Calculated properties

[r2SCAN] Zr2TiC2 in #12, point defect Cl_i (remark: with one C atom pushed out of its site, with the framework broken): binding energy (BE) of one additional Cl atom = 1.39 eV